Simulation summary

rev-vdW-DF2 gives Rh(CO)₄ on the (111) surface of rhodium precovered with 4.0 CO species per nm² (simulation cell of 1.01 nm² in the surface plane) (remark: a ligand is bound by another atom than usual) a shortest bond from adsorbate Rh to surface Rh of 2.72 Å, a nearest-neighbour C_ads–Rh_surf distance of 1.98 Å, a Rh–O bond distance in the adsorbate of 2.32 Å, a maximum C–O bond distance in the adsorbate of 1.22 Å and a maximum Rh–C bond distance in the adsorbate of 2.05 Å.